thallium bismuth neptunium sulfide Tl2Bi2NpS6 (C2/m, monoclinic) by r2SCAN+rVV10 => cell volume per atom 29 Å³/atom
Ba2PoF8 (Imm2, orthorhombic) by r2SCAN => conduction-band density-of-states effective mass 5.6 m_0, effective density of states at the conduction band edge at 300 K 3.3e+20 per cm³, energy offset of the second conduction band from the first 1.13 eV, effective hole mass 3.8 m_0, hole density-of-states effective mass 6.0 m_0, N_v at 300 K 3.6e+20 per cm³
C3H11N6O3PS2 (P-1, triclinic) by r2SCAN+rVV10 => occupation n_2p per C atom 1.6, carbon 2p band centre (filled states only, valence band top at zero) -6.89 eV, occupation n_1s per H atom 0.5, hydrogen 1s band centre (filled states only, valence band top at zero) -8.05 eV, occupation n_3p per P atom 1.8, phosphorus 3p band centre (filled states only, valence band top at zero) -6.04 eV
copper phosphide Cu3P11 (Cm, monoclinic) by r2SCAN shifted to the HSE06 gap => calculated absorption edge offset above E_g 0.50 eV, direct absorption onset at α = 10 μm⁻¹ 2.36 eV, α at 589 nm (direct transitions only) 3.1 per μm, ideal solar cell efficiency η (thickness L = 0.5 μm, direct absorption) 17.2 %
EuNpP2 (R-3m) by r2SCAN => resistivity × MFP, worst axis 48.7 ×10⁻¹⁶ Ω m², spin polarisation of the current 100 %
strontium bismuth zinc oxide Sr2BiZnO5 (Cmc2_1, orthorhombic) by r2SCAN => interband contribution to ε_2 at 0.5 eV 0.01, interband contribution to ε_2 at 0.75 eV 0.00, interband contribution to ε_2 at 1 eV 0.00, interband contribution to ε_2 at 1.25 eV 0.01, interband contribution to ε_2 at 1.5 eV 0.36, interband contribution to ε_2 at 2 eV 1.4
scandium copper selenide Sc7Cu2Se2 (Imm2, orthorhombic) by r2SCAN => D(E_F) 0.70 per eV per atom
C14H12F2N2O3 (P-1, triclinic) by r2SCAN+rVV10 => occupation n_2p per N atom 3.8, nitrogen 2p band centre (filled states only, valence band top at zero) -6.92 eV, occupation n_2p per F atom 5.3, fluorine 2p band centre (filled states only, valence band top at zero) -6.21 eV